Calculated properties

## CuGaBr<sub>4</sub> in No. 5
r2SCAN meta-GGA results
static ε<sub>r</sub>: 5.3

## Ca4Sc2Ga4O13 in I-42m
DFT (PBEsol) results
static ε<sub>r</sub>: 7.2

## CsRbGe2F6 in Pm
DFT (PBEsol) results
static ε<sub>r</sub>: 6.3

## BeZn<sub>4</sub>S<sub>5</sub> in No. 119, biaxial ε<sub>∥</sub> = -1.2%, (001) plane
r2SCAN meta-GGA results
static ε<sub>r</sub>: 8.3

## dicalcium stannate in No. 55, at a pressure of 9 GPa
r2SCAN meta-GGA results
static ε<sub>r</sub>: 10.2

## BaSr<sub>3</sub>SbBr<sub>5</sub> in No. 44
DFT (PBEsol) results
static ε<sub>r</sub>: 9.3

## Ga<sub>4</sub>SiGeSe<sub>2</sub> in No. 82
r²SCAN+D3(BJ) results
remark: doubtful
static ε<sub>r</sub>: 14.6

## Zn2SnSiO6 in R3
r²SCAN+D3(BJ)-ATM results
static ε<sub>r</sub>: 16.9

## 2H-ScCuO<sub>2</sub> in No. 194, +1% [0001] uniaxial strain
r2SCAN meta-GGA results
static ε<sub>r</sub>: 12.6

## chalcopyrite ZnSiP2 in I-42d, at 2.5 GPa
r2SCAN meta-GGA results
static ε<sub>r</sub>: 11.1
measured: ZnSiP2 (I-42d) at ambient pressure: static permittivity = 11.2

## Y<sub>6</sub>MoO<sub>12</sub> in No. 148
DFT (PBEsol) results
static ε<sub>r</sub>: 27.4

## NaAlPH in No. 186, at a pressure of 7.5 GPa
DFT (PBEsol) results
static ε<sub>r</sub>: 9.0